Relaxed structures from a DFT study of Ti on Se's site in free-standing monolayer InSe

They can include metastable forms and reference structures, such as a clean host or a free molecule. Learned potentials proposed many of the starting structures, and made any amorphous part.

A slab (In72Se71Ti, charge -1, net moment 1 μB), relaxed in r2SCAN+rVV10:
144
Lattice="24.0428 0 0 -12.0214 20.8217 0 0 0 21" pbc="T T F"
Se 4.073 2.277 7.607
Se 1.989 5.922 7.592
Se -9.954 19.619 7.605
Se 9.886 19.604 7.587
Se -0.018 2.321 7.683
Se 8.036 2.319 7.828
Se 6.023 5.779 7.788
Se 10.044 5.78 7.829
Se 8.027 9.249 7.804
Se 12.046 9.237 7.841
Se -0.021 9.263 7.807
Se 4.014 9.295 7.763
Se -2.017 12.713 7.836
Se 1.988 12.736 7.802
Se 6.004 12.726 7.783
Se 10.026 12.711 7.803
Se 14.038 12.698 7.829
Se -8.01 16.167 7.826
Se -4.007 16.183 7.82
Se -0.013 16.199 7.826
Se 3.986 16.198 7.802
Se 7.98 16.165 7.763
Se 12.028 16.182 7.79
Se -5.999 19.655 7.801
Se -1.996 19.666 7.82
Se 2.004 19.678 7.838
Se 5.991 19.675 7.811
Se 12.047 2.321 7.86
Se 16.086 2.324 7.887
Se 14.063 5.773 7.878
Se 18.078 5.754 7.899
Se -3.989 9.193 7.885
Se 16.054 9.222 7.877
Se -6.007 12.691 7.859
Se 20.186 2.362 8.015
Se -1.972 5.622 8.017
In 2.048 3.544 8.791
In 11.976 20.739 8.781
In 3.961 0.024 8.973
In 5.954 3.44 9.016
In 3.964 6.948 8.986
In -10.021 17.408 9.016
In 9.987 17.383 8.988
In 12.023 -0.001 9.114
In 16.041 -0.001 9.127
In 10.031 3.473 9.117
In 14.069 3.455 9.148
In 0.028 6.928 9.083
In 8.019 6.932 9.076
In 12.045 6.926 9.124
In -5.978 10.374 9.146
In -1.999 10.396 9.125
In 1.992 10.408 9.06
In 6.01 10.416 9.061
In 10.028 10.402 9.087
In 14.047 10.392 9.123
In -4.008 13.875 9.113
In -0.01 13.879 9.094
In 4.002 13.882 9.067
In 8.008 13.875 9.06
In 12.027 13.876 9.075
In 16.031 13.862 9.115
In -6.011 17.348 9.082
In -2.014 17.354 9.1
In 1.997 17.357 9.094
In 6.005 17.357 9.061
In -4.007 20.817 9.083
In 8.038 20.8 9.085
In 18.117 3.445 9.2
In -3.945 6.873 9.2
In 16.084 6.905 9.163
In -1.776 3.332 9.539
In 23.877 0.19 11.534
In 1.749 3.526 11.547
In 3.976 0.013 11.779
In 5.86 3.493 11.816
In 3.973 6.967 11.771
In 1.994 10.414 11.847
In 6.009 10.419 11.842
In 8.007 13.877 11.842
In 6.001 17.353 11.847
In 9.978 17.371 11.773
In 13.93 17.462 11.816
In 7.99 0.013 11.862
In 12.009 0.001 11.898
In 16.04 0 11.912
In 9.974 3.473 11.9
In 14.049 3.452 11.933
In 0.01 6.929 11.877
In 8.009 6.931 11.858
In 12.036 6.925 11.908
In 16.083 6.906 11.949
In -5.984 10.392 11.932
In -2 10.398 11.91
In 10.024 10.404 11.872
In 14.042 10.402 11.908
In -4.017 13.886 11.897
In -0.014 13.885 11.878
In 4.001 13.883 11.852
In 12.024 13.885 11.858
In 16.003 13.911 11.899
In -6.037 17.361 11.862
In -2.031 17.364 11.887
In 1.991 17.358 11.879
In 8.032 20.819 11.88
In 18.148 3.435 11.983
In -3.919 6.85 11.982
In -1.267 3.036 12.5
Se 2.057 5.761 13.048
Se 10.07 19.635 13.048
Se 7.893 2.342 13.105
Se 5.963 5.793 13.085
Se 8.005 9.25 13.128
Se 4.012 9.261 13.101
Se 2.002 12.73 13.132
Se 6.008 12.725 13.127
Se 10.015 12.729 13.128
Se 3.999 16.19 13.133
Se 8.011 16.185 13.1
Se 11.987 16.227 13.083
Se -8.1 16.277 13.106
Se -6.055 19.687 13.103
Se 3.829 2.263 13.163
Se 11.986 2.316 13.171
Se 16.05 2.299 13.204
Se 20.14 2.252 13.195
Se -1.895 5.714 13.19
Se 10.001 5.789 13.167
Se 14.032 5.776 13.197
Se -3.984 9.236 13.202
Se 16.037 9.248 13.196
Se 0.024 9.263 13.155
Se 12.02 9.252 13.167
Se -6.032 12.746 13.169
Se -2.011 12.734 13.167
Se 14.01 12.732 13.167
Se -4.042 16.211 13.16
Se -0.021 16.204 13.151
Se 6.016 19.635 13.154
Se -2.037 19.682 13.161
Se 1.989 19.662 13.169
Se -10.066 19.835 13.162
Se 18.067 5.762 13.255
Ti 1.22 1.604 13.413

A slab (In72Se71Ti, charge -1, net moment 1 μB), relaxed in r2SCAN+rVV10:
144
Lattice="24.0428 0 0 -12.0214 20.8217 0 0 0 21" pbc="T T F"
Se -9.814 19.579 7.512
Se 9.806 19.572 7.489
Se -0.002 2.463 7.642
Se 3.976 2.344 7.915
Se 8.021 2.319 7.893
Se 12.02 2.313 7.903
Se 16.018 2.319 7.888
Se 20.062 2.341 7.901
Se 6.006 5.791 7.91
Se 10.017 5.798 7.916
Se 14.025 5.798 7.914
Se 18.036 5.791 7.907
Se -4.002 9.224 7.947
Se 0 9.217 7.929
Se 4.002 9.223 7.948
Se 8.011 9.263 7.932
Se 12.021 9.271 7.923
Se 16.031 9.264 7.931
Se -6.007 12.711 7.929
Se -2.001 12.693 7.929
Se 1.999 12.691 7.93
Se 6.006 12.709 7.927
Se 10.018 12.736 7.908
Se 14.025 12.737 7.91
Se -8.002 16.185 7.913
Se -3.989 16.173 7.893
Se -0.002 16.172 7.918
Se 3.985 16.169 7.888
Se 7.998 16.18 7.904
Se 12.025 16.223 7.892
Se -5.987 19.67 7.9
Se -1.998 19.655 7.906
Se 1.993 19.655 7.904
Se 5.977 19.666 7.887
Se -1.997 5.726 7.96
Se 1.997 5.721 7.967
In 12.011 20.755 8.315
In 3.963 0.008 9.097
In 20.073 0.001 9.076
In 5.982 17.351 9.148
In -10.006 17.464 9.085
In 10.003 17.461 9.069
In 8.025 0.014 9.177
In 12.019 0 9.18
In 16.015 0.013 9.171
In 5.994 3.465 9.167
In 10.014 3.475 9.176
In 14.026 3.474 9.174
In 18.047 3.463 9.16
In -3.976 6.89 9.217
In 0 6.891 9.226
In 3.977 6.89 9.22
In 7.998 6.937 9.193
In 16.044 6.937 9.191
In 12.021 6.95 9.19
In -5.993 10.395 9.212
In -1.989 10.372 9.212
In 1.989 10.37 9.213
In 5.992 10.395 9.213
In 10.015 10.425 9.195
In 14.028 10.426 9.195
In -8.009 13.881 9.193
In -3.997 13.869 9.192
In -0.001 13.856 9.198
In 3.996 13.867 9.19
In 8.008 13.879 9.19
In 12.021 13.908 9.169
In -2.003 17.342 9.183
In 2.001 17.341 9.18
In -5.985 17.353 9.158
In -1.926 3.397 9.336
In 1.916 3.394 9.349
In -0.001 0.367 10.991
In 3.99 0.04 11.918
In 20.051 0.042 11.898
In 6.025 3.479 11.947
In 18.021 3.477 11.94
In -5.995 17.363 11.936
In 5.996 17.362 11.925
In -10.079 17.549 11.9
In 10.081 17.545 11.882
In 8.02 0.018 11.96
In 12.022 0 11.966
In 16.024 0.019 11.954
In 10.025 3.476 11.96
In 14.02 3.476 11.959
In 0 6.818 12.009
In 3.949 6.831 12.003
In 20.099 6.825 11.999
In 8.002 6.946 11.978
In 16.043 6.945 11.976
In 12.022 6.958 11.973
In -5.989 10.396 11.997
In -1.986 10.353 11.997
In 1.987 10.352 11.999
In 5.991 10.398 11.998
In 10.015 10.441 11.981
In 14.029 10.441 11.981
In -8.029 13.928 11.973
In -3.999 13.87 11.977
In 0 13.852 11.983
In 4.001 13.87 11.975
In 8.031 13.929 11.97
In 12.022 13.928 11.951
In -2.007 17.342 11.969
In 2.008 17.342 11.966
In -1.628 3.004 12.217
In 1.622 3.009 12.236
Se 4.082 2.297 13.213
Se 8.039 2.321 13.239
Se 12.023 2.313 13.238
Se 16.007 2.32 13.234
Se 19.964 2.291 13.207
Se -1.978 5.588 13.214
Se 1.98 5.599 13.217
Se 10.023 5.792 13.24
Se 14.022 5.791 13.238
Se 12.022 9.278 13.248
Se -6.027 12.745 13.245
Se 6.029 12.748 13.244
Se 10.031 12.77 13.247
Se 14.011 12.77 13.248
Se -4.016 16.19 13.244
Se 0.002 16.182 13.239
Se 4.02 16.192 13.239
Se -8.084 16.302 13.16
Se 8.086 16.307 13.15
Se 12.017 16.29 13.158
Se -6.025 19.671 13.191
Se -2.005 19.659 13.236
Se 2.008 19.659 13.233
Se 6.031 19.672 13.178
Se -10.135 19.885 13.218
Se 10.145 19.893 13.183
Se 6.027 5.773 13.261
Se 18.019 5.769 13.256
Se -3.999 9.195 13.25
Se -0.001 9.182 13.272
Se 4.002 9.2 13.254
Se 8.024 9.268 13.256
Se 16.02 9.266 13.255
Se -2.006 12.695 13.253
Se 2.008 12.696 13.252
Ti 0.007 0.9 13.511

A slab (In72Se71Ti, charge -1, net moment 3 μB), relaxed in r2SCAN+rVV10:
144
Lattice="24.0428 0 0 -12.0214 20.8217 0 0 0 21" pbc="T T F"
Se 0.043 2.28 7.748
Se 4.049 2.292 7.743
Se 1.987 5.892 7.725
Se -9.954 19.614 7.697
Se 9.9 19.607 7.687
Se 4.004 9.296 7.847
Se 7.972 16.167 7.843
Se 8.032 2.325 7.902
Se 12.046 2.326 7.935
Se 6.019 5.791 7.861
Se 10.042 5.782 7.903
Se 14.061 5.775 7.946
Se 12.044 9.238 7.91
Se 16.053 9.226 7.944
Se -0.02 9.263 7.898
Se 8.023 9.252 7.874
Se -6.008 12.697 7.931
Se -2.021 12.725 7.91
Se 1.982 12.741 7.887
Se 5.994 12.729 7.853
Se 10.021 12.71 7.87
Se 14.038 12.699 7.898
Se -8.015 16.17 7.908
Se -4.017 16.194 7.901
Se -0.019 16.207 7.904
Se 3.983 16.205 7.885
Se 12.022 16.178 7.861
Se -6.007 19.665 7.883
Se -2.005 19.674 7.9
Se 1.998 19.681 7.91
Se 5.998 19.68 7.897
Se 16.082 2.327 7.961
Se 20.134 2.335 8.007
Se -1.975 5.697 7.999
Se 18.077 5.759 7.972
Se -3.994 9.205 7.96
In 11.994 20.715 8.922
In 2.035 3.531 8.971
In 3.957 0.015 9.077
In 5.963 3.457 9.1
In 8.018 6.937 9.15
In 3.971 6.954 9.078
In 1.989 10.414 9.15
In 6.008 10.42 9.132
In 3.998 13.886 9.148
In 8.003 13.871 9.129
In 12.024 13.872 9.145
In -10.031 17.4 9.101
In 6.002 17.362 9.146
In 9.985 17.373 9.067
In 8.006 0.006 9.166
In 12.018 0.003 9.19
In 16.037 -0.001 9.199
In 10.028 3.476 9.192
In 14.065 3.461 9.222
In 0.021 6.928 9.183
In 12.044 6.928 9.194
In 16.077 6.912 9.23
In -5.985 10.383 9.221
In -2.003 10.409 9.199
In 10.027 10.402 9.156
In 14.045 10.394 9.192
In -4.014 13.885 9.189
In -0.017 13.889 9.174
In 16.028 13.863 9.19
In -6.021 17.358 9.167
In -2.021 17.363 9.179
In 1.991 17.364 9.173
In 8.053 20.804 9.178
In 18.115 3.447 9.265
In -3.946 6.884 9.267
In -1.809 3.362 9.367
In 23.528 0.208 11.636
In 1.604 3.769 11.715
In 3.929 0.022 11.876
In 7.972 0.022 11.946
In 5.877 3.49 11.893
In 8.013 6.935 11.933
In 4.004 7.003 11.862
In 1.99 10.423 11.936
In 6.015 10.433 11.913
In 10.025 10.402 11.941
In 3.997 13.889 11.933
In 7.998 13.863 11.91
In 12.024 13.874 11.927
In 9.964 17.323 11.852
In -6.053 17.383 11.949
In 5.997 17.358 11.933
In 13.936 17.459 11.897
In 11.999 0.007 11.974
In 16.022 0.002 11.982
In 20.033 0.004 11.978
In 9.981 3.476 11.976
In 14.062 3.458 12.008
In 12.04 6.927 11.979
In 16.084 6.91 12.015
In -0.019 6.955 11.983
In -5.986 10.392 12.006
In -2.013 10.425 11.982
In 14.044 10.4 11.977
In -4.028 13.903 11.974
In -0.023 13.897 11.959
In 16.004 13.907 11.973
In -2.04 17.374 11.965
In 1.983 17.367 11.958
In -1.283 3.046 12.142
In 18.184 3.436 12.052
In -3.9 6.84 12.055
Se 3.807 2.33 13.205
Se 7.907 2.349 13.193
Se 11.999 2.322 13.245
Se 20.234 2.294 13.233
Se -1.896 5.642 13.241
Se 5.975 5.795 13.166
Se 10.007 5.794 13.24
Se 2.073 5.905 13.214
Se 0.001 9.293 13.242
Se 4.024 9.293 13.188
Se 8.006 9.255 13.199
Se 12.021 9.252 13.236
Se -6.031 12.743 13.246
Se 1.994 12.742 13.213
Se 6.002 12.729 13.206
Se 10.011 12.724 13.198
Se 14.01 12.726 13.238
Se -2.024 12.753 13.248
Se -4.053 16.226 13.238
Se -0.03 16.215 13.23
Se 3.99 16.197 13.212
Se 7.992 16.159 13.181
Se 11.988 16.208 13.156
Se -8.099 16.264 13.187
Se 9.964 19.538 13.21
Se 5.988 19.646 13.24
Se -6.077 19.71 13.191
Se -2.048 19.692 13.238
Se 1.977 19.671 13.248
Ti 1.308 1.488 13.309
Se 16.078 2.306 13.266
Se 14.038 5.78 13.27
Se 18.072 5.764 13.313
Se -3.981 9.229 13.267
Se 16.037 9.246 13.269
Se -10.08 19.772 13.267

A slab (In72Se71Ti, charge -1, net moment 1 μB), relaxed in HSE06:
144
Lattice="24.2335 0 0 -12.1167 20.9868 0 0 0 21" pbc="T T F"
Se 4.1 2.3 7.622
Se 2.001 5.969 7.604
Se -10.042 19.779 7.62
Se 9.965 19.764 7.604
Se -0.015 2.338 7.688
Se 8.092 2.342 7.839
Se 6.067 5.827 7.795
Se 10.121 5.827 7.833
Se -0.025 9.338 7.815
Se 8.088 9.323 7.801
Se 12.139 9.311 7.841
Se 4.039 9.371 7.762
Se -2.037 12.817 7.839
Se 1.997 12.841 7.802
Se 6.046 12.829 7.778
Se 10.102 12.813 7.8
Se 14.148 12.8 7.83
Se -8.082 16.301 7.835
Se -4.042 16.312 7.825
Se -0.018 16.331 7.828
Se 4.012 16.33 7.802
Se 8.037 16.297 7.762
Se 12.12 16.311 7.791
Se -6.042 19.808 7.798
Se -2.014 19.825 7.827
Se 2.015 19.836 7.842
Se 6.034 19.833 7.817
Se 12.138 2.342 7.865
Se 16.208 2.344 7.896
Se 14.172 5.82 7.883
Se 18.22 5.8 7.913
Se -4.026 9.271 7.894
Se 16.179 9.296 7.882
Se -6.059 12.796 7.862
Se 20.336 2.379 8.015
Se -1.992 5.679 8.015
In 2.057 3.573 8.784
In 12.068 20.912 8.783
In 4.003 0.017 8.952
In 5.997 3.474 9.006
In 3.994 7.01 8.971
In 2.005 10.496 9.041
In 6.054 10.501 9.034
In 4.028 13.994 9.044
In 8.067 13.987 9.033
In -10.11 17.548 9.002
In 6.047 17.496 9.042
In 10.061 17.516 8.969
In 8.075 -0.002 9.068
In 12.116 0.002 9.099
In 16.163 0 9.112
In 10.108 3.503 9.101
In 14.175 3.485 9.133
In 0.02 6.985 9.072
In 8.08 6.991 9.055
In 12.139 6.983 9.105
In 16.208 6.963 9.149
In -6.031 10.461 9.131
In -2.019 10.483 9.109
In 10.105 10.486 9.062
In 14.156 10.476 9.103
In -4.044 13.986 9.096
In -0.015 13.993 9.075
In 12.119 13.986 9.052
In 16.154 13.974 9.097
In -6.061 17.486 9.065
In -2.034 17.494 9.083
In 2.008 17.497 9.076
In 8.096 20.971 9.073
In 18.259 3.471 9.19
In -3.976 6.932 9.188
In -1.794 3.365 9.517
In 24.026 0.164 11.557
In 1.775 3.602 11.559
In 4.019 0.015 11.767
In 5.92 3.526 11.822
In 4.014 7.036 11.769
In 2.016 10.506 11.841
In 6.063 10.507 11.83
In 4.035 13.997 11.843
In 8.072 13.987 11.829
In 12.124 13.998 11.849
In 6.048 17.491 11.842
In 10.053 17.497 11.768
In 14.047 17.598 11.817
In 8.055 0.016 11.862
In 12.106 0.005 11.897
In 16.165 0.001 11.911
In 10.061 3.502 11.899
In 14.162 3.482 11.933
In 0.013 6.995 11.881
In 8.078 6.991 11.853
In 12.135 6.984 11.904
In 16.215 6.964 11.949
In -6.029 10.483 11.93
In -2.013 10.49 11.908
In 10.108 10.49 11.861
In 14.158 10.488 11.902
In -8.097 14.024 11.895
In -4.046 14.003 11.894
In -0.011 14.001 11.873
In -6.081 17.506 11.86
In -2.044 17.507 11.884
In 2.008 17.499 11.875
In 8.09 20.981 11.884
In 18.294 3.458 11.988
In -3.944 6.918 11.986
In -1.283 3.074 12.492
Se 2.084 5.844 13.041
Se 10.123 19.764 13.041
Se 3.857 2.278 13.123
Se 7.968 2.362 13.087
Se 6.017 5.847 13.062
Se 10.085 5.838 13.141
Se 4.053 9.349 13.074
Se 8.074 9.329 13.097
Se 12.118 9.33 13.138
Se 0.03 9.351 13.13
Se -2.023 12.844 13.144
Se 2.022 12.839 13.105
Se 6.059 12.829 13.094
Se 10.098 12.833 13.096
Se 14.126 12.837 13.138
Se -6.074 12.854 13.148
Se -4.069 16.345 13.136
Se -0.019 16.337 13.126
Se 4.031 16.319 13.106
Se 8.071 16.305 13.073
Se -8.155 16.407 13.083
Se 12.085 16.356 13.058
Se -6.099 19.847 13.082
Se -2.051 19.841 13.138
Se 2.005 19.819 13.146
Se 6.057 19.788 13.132
Se -10.139 20.009 13.121
Se 12.086 2.336 13.151
Se 16.176 2.317 13.183
Se 20.295 2.261 13.183
Se -1.906 5.783 13.178
Se 14.147 5.825 13.173
Se 18.216 5.809 13.23
Se -4.013 9.324 13.181
Se 16.168 9.326 13.172
Ti 1.217 1.632 13.396

A slab (In72Se71Ti, charge -1, net moment 1 μB), relaxed in HSE06:
144
Lattice="24.2335 0 0 -12.1167 20.9868 0 0 0 21" pbc="T T F"
Se -9.904 19.743 7.497
Se 9.903 19.742 7.495
Se 0 2.484 7.607
Se 8.089 2.337 7.85
Se 12.117 2.332 7.858
Se 16.144 2.337 7.85
Se 4.015 2.364 7.869
Se 20.217 2.364 7.866
Se -2.011 5.764 7.941
Se 2.011 5.762 7.942
Se 6.053 5.84 7.874
Se 10.097 5.847 7.874
Se 14.137 5.847 7.874
Se 18.181 5.84 7.875
Se -4.033 9.298 7.916
Se 0 9.287 7.905
Se 4.033 9.298 7.915
Se 8.075 9.341 7.894
Se 12.117 9.349 7.885
Se 16.159 9.341 7.895
Se -6.056 12.815 7.895
Se -2.016 12.793 7.897
Se 2.016 12.792 7.897
Se 6.056 12.814 7.895
Se 10.098 12.843 7.878
Se 14.136 12.842 7.878
Se -8.068 16.318 7.877
Se -4.022 16.3 7.859
Se 0 16.299 7.88
Se 4.021 16.3 7.858
Se 8.068 16.317 7.875
Se 12.118 16.355 7.86
Se -6.029 19.821 7.851
Se -2.012 19.81 7.866
Se 2.011 19.81 7.865
Se 6.028 19.822 7.85
In 12.115 20.946 8.277
In 4.017 0.017 9.034
In 20.216 0.018 9.032
In -10.086 17.597 9.034
In 10.086 17.595 9.031
In 8.09 0.013 9.112
In 12.116 0.002 9.117
In 16.143 0.013 9.111
In 6.046 3.492 9.103
In 10.097 3.503 9.11
In 14.136 3.503 9.11
In 18.188 3.492 9.104
In 8.063 6.994 9.133
In 12.117 7.007 9.128
In 16.171 6.994 9.133
In 10.093 10.51 9.138
In 14.14 10.51 9.138
In -8.071 13.996 9.137
In -4.027 13.978 9.136
In 0 13.966 9.142
In 4.027 13.978 9.136
In 8.071 13.996 9.136
In 12.117 14.021 9.117
In -6.033 17.493 9.099
In -2.017 17.479 9.122
In 2.017 17.479 9.122
In 6.033 17.493 9.097
In -4.005 6.946 9.166
In 0 6.941 9.181
In 4.005 6.945 9.165
In -6.04 10.479 9.156
In -2.005 10.454 9.162
In 2.005 10.454 9.161
In 6.04 10.479 9.156
In -1.942 3.414 9.31
In 1.94 3.412 9.313
In -0.008 0.37 10.97
In 8.084 0.018 11.91
In 12.116 0.002 11.917
In 16.148 0.018 11.91
In 4.032 0.057 11.867
In 20.197 0.059 11.865
In 6.087 3.506 11.897
In 10.109 3.505 11.908
In 14.124 3.505 11.908
In 18.147 3.506 11.898
In 8.067 7.003 11.931
In 12.117 7.015 11.925
In 16.166 7.003 11.932
In 10.094 10.523 11.937
In 14.139 10.523 11.937
In -8.091 14.041 11.932
In -4.032 13.982 11.936
In 0 13.963 11.941
In 4.032 13.982 11.935
In 8.091 14.042 11.931
In 12.117 14.04 11.913
In -6.046 17.505 11.89
In -2.022 17.481 11.922
In 2.022 17.481 11.922
In 6.046 17.505 11.889
In -10.16 17.675 11.861
In 10.16 17.673 11.857
In 0 6.87 11.978
In 3.982 6.889 11.963
In 20.252 6.889 11.963
In -2.003 10.437 11.961
In 2.003 10.437 11.961
In -6.039 10.482 11.956
In 6.039 10.482 11.955
In -1.669 3.028 12.244
In 1.667 3.028 12.247
Se -8.144 16.432 13.102
Se 8.145 16.433 13.1
Se 12.116 16.418 13.11
Se -6.073 19.829 13.122
Se 6.072 19.829 13.121
Se -10.228 20.059 13.103
Se 10.233 20.064 13.089
Se 4.156 2.308 13.168
Se 8.115 2.338 13.168
Se 12.116 2.333 13.17
Se 16.118 2.338 13.168
Se 20.077 2.308 13.171
Se -2.001 5.654 13.167
Se 2.001 5.654 13.167
Se 6.078 5.818 13.192
Se 10.103 5.838 13.17
Se 14.13 5.838 13.17
Se 18.155 5.818 13.192
Se -4.035 9.277 13.193
Se 0 9.259 13.213
Se 4.035 9.277 13.193
Se 8.087 9.342 13.19
Se 16.146 9.342 13.191
Se 12.116 9.352 13.182
Se -6.075 12.849 13.182
Se -2.023 12.801 13.191
Se 2.023 12.801 13.191
Se 6.075 12.849 13.182
Se 10.11 12.872 13.183
Se 14.124 12.871 13.184
Se -4.049 16.323 13.175
Se 0 16.312 13.175
Se 4.049 16.323 13.174
Se -2.021 19.816 13.166
Se 2.02 19.816 13.166
Ti 0.005 0.93 13.505

A slab (In72Se71Ti, charge -1, net moment 3 μB), relaxed in HSE06:
144
Lattice="24.2335 0 0 -12.1167 20.9868 0 0 0 21" pbc="T T F"
Se 0.053 2.3 7.706
Se 4.085 2.306 7.735
Se 2.009 5.938 7.706
Se -10.037 19.774 7.703
Se 9.986 19.762 7.686
Se 6.071 5.834 7.847
Se 4.04 9.368 7.831
Se 6.047 12.83 7.84
Se 8.041 16.297 7.833
Se 8.096 2.342 7.889
Se 12.143 2.342 7.917
Se 16.208 2.345 7.944
Se 10.123 5.827 7.889
Se 14.172 5.821 7.93
Se -4.026 9.282 7.939
Se -0.016 9.335 7.878
Se 8.091 9.324 7.861
Se 12.142 9.312 7.897
Se 16.181 9.301 7.929
Se -6.055 12.8 7.916
Se -2.033 12.825 7.892
Se 2.002 12.841 7.869
Se 10.105 12.813 7.861
Se 14.151 12.802 7.889
Se -8.079 16.302 7.9
Se -4.044 16.319 7.885
Se -0.014 16.334 7.887
Se 4.019 16.332 7.871
Se 12.122 16.308 7.855
Se -6.045 19.814 7.858
Se -2.015 19.828 7.883
Se 2.019 19.835 7.893
Se 6.051 19.835 7.887
Se 20.287 2.351 7.982
Se -1.994 5.754 7.965
Se 18.219 5.805 7.956
In 2.052 3.56 8.932
In 12.086 20.9 8.898
In 4.007 0.006 9.045
In 4.007 7.008 9.041
In 10.068 17.508 9.041
In 8.074 0.001 9.126
In 6.014 3.484 9.067
In 0.022 6.979 9.137
In 8.084 6.991 9.115
In 2.007 10.496 9.109
In 6.059 10.502 9.096
In 10.109 10.485 9.123
In -0.013 13.997 9.135
In 4.033 13.996 9.111
In 8.07 13.982 9.097
In 12.123 13.984 9.116
In -10.109 17.538 9.078
In -6.062 17.494 9.131
In -2.032 17.498 9.14
In 2.011 17.5 9.136
In 6.052 17.5 9.112
In 8.122 20.975 9.148
In 12.119 0.002 9.151
In 16.167 0 9.161
In 10.11 3.501 9.154
In 14.177 3.487 9.184
In 18.257 3.475 9.229
In -3.977 6.943 9.225
In 12.141 6.983 9.158
In 16.204 6.968 9.192
In -6.031 10.467 9.182
In -2.016 10.489 9.156
In 14.158 10.478 9.158
In -4.042 13.992 9.152
In 16.158 13.976 9.157
In -1.819 3.393 9.291
In 23.684 0.232 11.622
In 1.606 3.788 11.691
In 4.036 7.053 11.839
In 10.045 17.458 11.841
In 3.99 0.007 11.856
In 8.046 0.016 11.921
In 12.101 0.005 11.949
In 5.928 3.52 11.874
In 8.077 6.989 11.913
In 2.008 10.502 11.909
In 6.063 10.512 11.891
In 10.106 10.485 11.922
In -0.018 14.003 11.934
In 4.03 13.997 11.911
In 8.063 13.972 11.892
In 12.122 13.988 11.913
In -6.09 17.514 11.927
In -2.049 17.507 11.941
In 2.003 17.501 11.935
In 6.047 17.495 11.913
In 14.049 17.597 11.888
In 16.152 0.001 11.958
In 20.198 0.012 11.962
In 10.064 3.5 11.953
In 14.17 3.485 11.983
In 18.319 3.462 12.03
In -3.931 6.895 12.027
In -0.019 6.997 11.951
In 12.135 6.981 11.957
In 16.209 6.965 11.991
In -6.031 10.473 11.982
In -2.025 10.5 11.954
In 14.157 10.484 11.957
In -4.053 14.006 11.95
In 16.137 14.017 11.955
In -1.313 3.073 12.075
Se 3.841 2.329 13.139
Se 7.976 2.362 13.147
Se 6.023 5.842 13.126
Se 4.055 9.363 13.142
Se 8.053 16.284 13.143
Se 12.085 16.338 13.126
Se -8.153 16.391 13.147
Se 12.096 2.337 13.201
Se 16.198 2.323 13.222
Se 20.38 2.319 13.191
Se -1.913 5.684 13.187
Se 10.087 5.836 13.196
Se 14.15 5.825 13.225
Se 2.087 5.945 13.164
Se -4.009 9.301 13.22
Se 8.072 9.327 13.157
Se 12.119 9.325 13.195
Se 16.167 9.319 13.224
Se 0.004 9.356 13.188
Se -6.072 12.841 13.203
Se -2.032 12.846 13.201
Se 2.012 12.838 13.168
Se 6.051 12.826 13.163
Se 10.092 12.825 13.158
Se 14.125 12.827 13.198
Se -4.074 16.346 13.193
Se -0.024 16.338 13.185
Se 4.024 16.323 13.169
Se 10.037 19.69 13.176
Se -2.054 19.843 13.191
Se 1.998 19.824 13.203
Se 6.038 19.803 13.194
Se -10.14 19.947 13.21
Se -6.1 19.853 13.154
Ti 1.303 1.506 13.314
Se 18.215 5.811 13.263
